First-principles data

[HSE06 on r²SCAN+rVV10 geometries] polar orthorhombic (Pca21) Hf0.5Zr0.5O2 with Gd on 6.25% of the cation sites and compensating vacancies on 1.56% of the O sites, (111) film at +3% biaxial strain, one quasi-random Hf15Zr15Gd2O63 cell (remark: not checked against measurements; 4f levels left out): calculated band-gap energy (counting any defect levels) = 4.95 eV
[HSE06 on r²SCAN+rVV10 geometries] polar orthorhombic (Pca21) Hf0.5Zr0.5O2 with Co on 6.25% of the cation sites and compensating vacancies on 3.12% of the O sites, stress-free, one quasi-random Hf15Zr15Co2O62 cell, uniform polarization reversal through the tetragonal structure (remark: the tetragonal structure is distorted): calculated band-gap energy (at the transition state) = 4.40 eV
[r²SCAN+rVV10] 180° domain boundary on (213̄0) in wurtzite GaN, at -3% biaxial strain transverse to the polar axis, IDB* domain wall, kink-to-kink distance 2½ cells, step carried by the kinks already present (remark: not checked against measurements; small changes of the gap are unreliable): calculated band-gap energy (of a single domain, on the supercell's k-mesh) = 2.44 eV, calculated band-gap energy (with the walls, on the supercell's k-mesh) = 2.53 eV, upward shift of the valence band top from its single-domain position = -0.02 eV, conduction band minimum relative to that of a single domain = 0.07 eV
[DFT-r2SCAN] monoclinic HfO₂ (P21/c) alloyed with Sc and Ta at 6.25% and 6.25% of the metal sites, respectively, zero pressure, one Hf₂₈Sc₂Ta₂O₆₄ SQS (remark: not checked against measurements): calculated band-gap energy (counting any defect levels) = 4.11 eV
[DFT (LDA)] Ge-doped polar orthorhombic Hf₀.₅Zr₀.₅O₂ (Pca2₁) with Ge on 3.12% of cation sites, zero pressure, one Zr₁₆Hf₁₅GeO₆₄ SQS (remark: not checked against measurements): calculated band-gap energy (counting any defect levels) = 3.76 eV
[HSE06 on r²SCAN+rVV10 geometries] monoclinic (P21/c) Hf0.5Zr0.5O2 with uncompensated vacancies on 1.56% of the O sites, clamped to the polar phase's (001) plane at 0% biaxial strain, in its own lowest orientation, one quasi-random Hf16Zr16O63 cell (remark: not checked against measurements): calculated band-gap energy (counting any defect levels) = 2.38 eV
[DFT-PBEsol] La-doped layered hexagonal Al₀.₇₅Sc₀.₂₅N (16.7% of cation sites, layers held flat), in-plane cell vectors of the wurtzite phase's (0001) plane scaled by 0% biaxial strain, one special quasi-random Al₂₈Sc₁₂La₈N₄₈ cell (remark: the same calculation in HSE06 missed its lab check): calculated band-gap energy (counting any defect levels) = 1.42 eV
[r²SCAN+rVV10] Ca:Hf₀.₅Zr₀.₅O₂ in the antipolar Pbca phase, 3.12 cation% Ca, with compensating V_O on 1.56% of O sites, epitaxial constraint: polar phase (111), biaxial strain +2%, orientation of lowest energy for this phase, 1 SQS, Zr₁₆Hf₁₅CaO₆₃ (remark: not checked against measurements): calculated band-gap energy (counting any defect levels) = 4.30 eV
[r²SCAN+rVV10] antipolar orthorhombic (Pbca) Hf0.5Zr0.5O2, clamped to the polar phase's (001) plane at +3% biaxial strain, in its own lowest orientation, one quasi-random Hf16Zr16O64 cell (remark: not checked against measurements): calculated band-gap energy = 4.34 eV
[DFT-r2SCAN] tetragonal (P42/nmc) Hf0.5Zr0.5O2 with Al on 6.25% of the cation sites and compensating vacancies on 1.56% of the O sites, clamped to the polar phase's (001) plane at 0% biaxial strain, in its own lowest orientation, one quasi-random Hf15Zr15Al2O63 cell (remark: not checked against measurements; the tetragonal cell is distorted, and is tetragonal only on average): calculated band-gap energy (counting any defect levels) = 4.54 eV
[DD-PBE0 on r²SCAN+rVV10 geometries] LaLuO₃ in its perovskite form, (001)-oriented film under +3% biaxial strain, space group P21/m (remark: not checked against measurements; 4f levels left out): calculated band-gap energy = 6.81 eV
[DFT-PBEsol] wurtzite Al0.75Sc0.25N with O on 6.25% of the anion sites and compensating vacancies on 2.08% of the cation sites, stress-free, one quasi-random Al35Sc12N45O3 cell (remark: the same calculation in HSE06 missed its lab check): calculated band-gap energy (counting any defect levels) = 3.26 eV